At the HSE06 on r2SCAN geometries level, an O atom (neighbours Ga at 1.98 Å (which has 6 O), Ga at 1.99 Å (4 O), In at 2.26 Å (5 O), In at 2.47 Å (5 O); 2.49 Å from the defect) at an O vacancy holding one H (charge -1; as H on metal; the missing O was bonded to 1 In, 1 Ga and 2 Zn; nearest metals Ga at 1.9 Å, In at 2.2 Å, Zn at 2.2 Å, Zn at 2.7 Å and Zn at 3.6 Å) in a-InGaZnO4 (cooling rate 270 K/ps) (remark: such values missed their lab check; a learned potential made the glass; it may ionize in a larger cell; metals trap two of the electrons, and in HSE06 such forms are almost never as stable as charge +1) shows a ¹⁷O quadrupolar coupling constant C_Q of 3.47 MHz and an asymmetry parameter η of the electric field gradient tensor of 0.65.